Calculated properties

Within PET-OMat-S (machine-learned potential), a Pb-for-Bi substitution (Pb_Bi) in Bi4 Pd1 Rh1 (P4/mmm) (1 out of 16) is found to have an energy of substitution of 0.22 eV.
In substituting for Al in TiCuAl (Imma) (1 in 12) was studied in PBEsol (remark: doubtful: it relaxed to a cell whose proportions differ from the given one's by over 8%), where its energy of substitution equals 1.02 eV.
A Pt-for-Cu substitution (Pt_Cu) in rhombohedral β-CuCNS (1 out of 8) was studied in PBEsol, where its energy of substitution equals 1.71 eV.
Within PBEsol, a Fe-for-Ti substitution (Fe_Ti) in Ag1 Ti2 (I4/mmm) (1 out of 18) is found to have an energy of substitution of 0.87 eV.
Within PET-OMAD-S (machine-learned potential), a Te-for-As substitution (Te_As) (site 1 of 2) in As2 B4 P1 Sb1 (Cm) (1 out of 12) is found to have an energy of substitution of 1.48 eV.
Within r²SCAN+rVV10, a Mg-for-Mn substitution (Mg_Mn) (next to 4 Co and 4 Mn) in Al1 Co1 Mn2 (F-43m) (1 out of 16) (remark: doubtful: the run may have ended in a false, metastable or unconverged electronic or spin state) is found to have an energy of substitution of 0.69 eV.
A Bi-for-Cu substitution (Bi_Cu) in stannite Cu2ZnSnSe4 (1 out of 10) was studied in HSE06 (remark: doubtful), where its energy of substitution equals 2.97 eV.
Within r²SCAN-L, a Bi-for-Si substitution (Bi_Si) (next to 2 Co and 2 Ni) in Co3 Ni1 Si8 (P4/mmm) (1 out of 32) (remark: doubtful: it includes the strain energy of another functional's geometry) is found to have an energy of substitution of 3.22 eV.
A Li-for-Hg substitution (Li_Hg) in Cd2 Hg1 Se3 (Imm2) (1 out of 5) was studied in SCAN (remark: doubtful: it includes the strain energy of another functional's geometry), where its energy of substitution equals -1.20 eV.
Within r2SCAN, an Ir-for-Si substitution (Ir_Si) in N2 O1 Si2 (Cmc21) (1 out of 24) (remark: doubtful: the cell isn't fully relaxed) is found to have an energy of substitution of 8.50 eV.
A Ge-for-Al substitution (Ge_Al) in Al2 Mo3 W3 (R32) (1 out of 8) was studied in r²SCAN+rVV10, where its energy of substitution equals 0.39 eV.
A Mn-for-Cr substitution (Mn_Cr) in Cr1 O8 Rb3 (I-42m) (1 out of 4) was studied in HSE06, where its energy of substitution equals 2.37 eV.